Simulation summary

At the DFT-PBEsol level, HfPd2NiSi4 (Pm) shows a density of states within about 0.2 eV of the Fermi level of 0.482 states/eV per atom.
According to DFT-r2SCAN, La2ScTiO6 (P4/mmm) (at 4.5 GPa) has a density of states within about 0.2 eV of the Fermi level of 0.357 states/eV per atom and a spin polarisation near the Fermi level of 57.64 %.
At the AM05 level, IrWO<sub>6</sub> (P4/mmm) (remark: doubtful: the pseudopotential, basis or grid may have caused an error) shows a density of states within about 0.2 eV of the Fermi level of 0.661 states/eV per atom.
As measured, unstrained MnGaGe (Cu2Sb type, P4/nmm) has an ordered moment of 1.66 μB (for Mn, M(I) site). According to DFT (LDA), MnGaGe (P4/nmm) (+1% biaxial strain in the (100) plane, other dimensions held) has a density of states within about 0.2 eV of the Fermi level of 0.476 states/eV per atom, a spin polarisation near the Fermi level of 30.24 % and a largest spin moment on one atom of 2.552 μB.
According to DFT-PBEsol, LaPt3Ga2 (P6/mmm) (+1% biaxial strain in the (0001) plane) has a density of states within about 0.2 eV of the Fermi level of 0.349 states/eV per atom, an energy relative to the unstrained cell of 3.205 meV/atom and a mean in-plane stress, positive in tension of 2.845 GPa.
At the DFT-PBE level, AlAuTeSe (P4/nmm) shows a density of states within about 0.2 eV of the Fermi level of 0.252 states/eV per atom.
At the DFT-r2SCAN level, Si<sub>3</sub>C (R3m) shows a density of states within about 0.2 eV of the Fermi level of 0.154 states/eV per atom and a mean Fermi velocity of 6.373 10⁵ m/s.
At the r²SCAN+rVV10 level, a nanosheet of TiSe<sub>2</sub> shows a density of states within about 0.2 eV of the Fermi level of 0.269 states/eV per atom.
At the DFT-r2SCAN level, SnTaSi (P3<sub>2</sub>12) shows a density of states within about 0.2 eV of the Fermi level of 0.398 states/eV per atom.
According to SCAN, MoWTa<sub>2</sub>P<sub>4</sub> (Pmm2) (uniaxial strain ε = -1% along [100]) has a density of states within about 0.2 eV of the Fermi level of 0.424 states/eV per atom.
According to DFT-PBE, Au<sub>3</sub>Pd<sub>2</sub>Pt<sub>2</sub>Rh (P2/m) (-3% biaxial strain parallel to (001), zero out-of-plane strain) (remark: doubtful) has a density of states within about 0.2 eV of the Fermi level of 1.221 states/eV per atom and a largest spin moment on one atom of 0.000 μB.
At the DFT (LDA) level, NiCd<sub>2</sub>MgO<sub>4</sub> (P3m1) shows a density of states within about 0.2 eV of the Fermi level of 0.257 states/eV per atom, a spin polarisation near the Fermi level of -66.39 % and a largest spin moment on one atom of 1.462 μB.
According to DFT-PBE, PbNi<sub>6</sub>Sb (P4/mmm) has a density of states within about 0.2 eV of the Fermi level of 0.575 states/eV per atom.
At the DFT (LDA) level, SnGaMn<sub>6</sub> (P-6m2) (FM) shows a density of states within about 0.2 eV of the Fermi level of 1.502 states/eV per atom, a spin polarisation near the Fermi level of 61.48 % and a largest spin moment on one atom of 1.189 μB.
According to AM05, TaTi3Si3Ge (Pmm2) (+2.4% biaxial strain in the (001) plane) has a density of states within about 0.2 eV of the Fermi level of 0.615 states/eV per atom.
At the DFT-r2SCAN level, NbHfSrBaO<sub>6</sub> (F-43m) shows a density of states within about 0.2 eV of the Fermi level of 0.225 states/eV per atom.